DFT results

Compound & Symmetry & Method & Theoretical maximum gap around the Fermi energy [eV] & Theoretical energy gap between occupied and unoccupied states [eV] \\
\hline
Ge2Pt5Si3Ti5 & Imm2, No. 44 & mTASK & 1.396 & 1.396 \\
K2SbTe4Y & P2/m, No. 10 & r2SCAN+D3(BJ)-ATM & 1.514 & 1.514 \\